Computed values

compound & symmetry & theory & calculated largest energy gap near the Fermi level [eV] & calculated occupied-unoccupied gap [eV] \\
\hline
trigonal ordered Mg0.125Hg0.5Zn0.375S & P3m1 & r2SCAN & 0.867 & 0.867 \\